At the r2SCAN meta-GGA level, calcium hafnate (space group Cmcm) shows a crystallographic density D_x of 6.88 g/cc.
At the r2SCAN meta-GGA level, CuO5PdSr2 (space group Cmc21) shows a shortest Cu–O bond length of 1.81 Å, a shortest Pd–O bond length of 2.01 Å and a shortest Sr–O bond length of 2.50 Å.
According to r2SCAN meta-GGA, AgLa2RhZn (space group P21/m) has an Ag 4d electron count per atom (filled states) of 9.8, a centre of gravity of the occupied Ag 4d states with respect to the Fermi energy of -5.19 eV, a Zn 3d electron count per atom (filled states) of 10 and a centre of gravity of the occupied Zn 3d states with respect to the Fermi energy of -7.34 eV.
At the r2SCAN meta-GGA level, tetragonal strontium magnesium molybdate shows a CBM effective mass of 1.30 m₀.